## α-alumina [R-3c], vacancy on the aluminum sublattice, charge -2, spin 1/2, about C1 symmetry, nucleus: Al with 6 O at 1.86 to 1.94 Å, 1.89 Å from the atom with the most spin
r2SCAN on HSE06 geometries results
remark: the isotropic part lacks core polarization
isotropic component of the aluminum-27 hyperfine interaction: -18.8 MHz
axial hyperfine coupling constant b of ²⁷Al with A∥ = a + 2b: 0.87 MHz

## wurtzite AlN [P63mc], P on Al's site, charge +1, spin 1/2, about Cs symmetry, nucleus: Al with 4 N at 1.87 to 1.98 Å, 2.86 Å from the atom with the most spin, mean of 2 alike
HSE06 hybrid DFT results
remark: this charge is never the stable one; the isotropic part lacks core polarization
isotropic component of the aluminum-27 hyperfine interaction: -8.99 MHz
axial hyperfine coupling constant b of ²⁷Al with A∥ = a + 2b: 2.77 MHz

## monoclinic HfO2 [P21/c], Al on Hf's site next to interstitial F, charge -1, spin 1/2, about C1 symmetry, nucleus: Al with 5 O at 1.83 to 2.13 Å, part of the defect, 3.58 Å from the atom with the most spin
HSE06 hybrid DFT results
remark: this charge is never the stable one; the isotropic part lacks core polarization
isotropic component of the aluminum-27 hyperfine interaction: -0.17 MHz
axial hyperfine coupling constant b of ²⁷Al with A∥ = a + 2b: 0.32 MHz

## 4H-silicon carbide, substitutional aluminum impurity at the silicon site complexed with the hydrogen interstitial, 4H polytype, charge -1, spin 1/2, on the quasi-cubic site of Si, about Cs symmetry, nucleus: Al with 4 C at 1.97 to 1.99 Å, part of the defect, 2.38 Å from the atom with the most spin
PBEsol on HSE06 geometries results
remark: this charge is never the stable one; the isotropic part lacks core polarization
isotropic component of the aluminum-27 hyperfine interaction: 27.7 MHz
axial hyperfine coupling constant b of ²⁷Al with A∥ = a + 2b: 2.12 MHz